Computed values

Within DFT-r2SCAN, a sheet of nickel chloride is found to have an EA of 4.92 eV.
A sheet of ordered ZrS1.25Se0.75 was studied in DFT (LDA), where its EA equals 5.51 eV.
Within HSE06@PBE, a sheet of ordered GeS0.5Se0.5 (uniaxially strained in-plane by +2%, normal to a shortest lattice vector, remaining dimensions unchanged) is found to have an EA of 3.05 eV.
Within WC, a sheet of tin disulfide (uniaxial strain of +0.8% parallel to the shortest primitive vector) is found to have an EA of 5.28 eV.
A sheet of WMo3S8 (+4.5% uniaxial strain along a shortest lattice vector) was studied in DFT-PBEsol, where its EA equals 4.40 eV.
A sheet of MoSSe was studied in HSE06@PBE (remark: doubtful), where its EA equals 4.05 eV.
A sheet of SnMgO2 was studied in DFT-PBE (remark: doubtful), where its EA equals 1.26 eV.
Within DFT-r2SCAN, a sheet of HfZrSnS6 is found to have an EA of 5.89 eV.
A sheet of WMoTe4 (+2.4% biaxial strain in its plane) was studied in HSE03, where its EA equals 3.83 eV.
A sheet of ordered WS1.5Se0.5 was studied in DFT-PBE (remark: doubtful), where its EA equals 4.01 eV.
A sheet of Hf2TeSeS2 (isotropic in-plane strain of +1.5%) was studied in rSCAN, where its EA equals 4.94 eV.
A sheet of In6Se5S (uniaxial strain of -1% parallel to the shortest primitive vector) was studied in DFT-r2SCAN, where its EA equals 4.27 eV.
Within HSE06@PBE, a sheet of ordered HfS1.5Se0.5 is found to have an EA of 4.70 eV.
A sheet of gallium(II) sulfide (ε = +1.6% along the shortest lattice translation, zero transverse strain) was studied in PW91, where its EA equals 4.25 eV.
Within DFT-PBEsol, a sheet of ZrSe2 is found to have an EA of 5.20 eV.
Within DFT-PBE, a sheet of Sb4Ga2Se6Te3 (+1% biaxial strain in its plane) (remark: doubtful) is found to have an EA of 4.50 eV.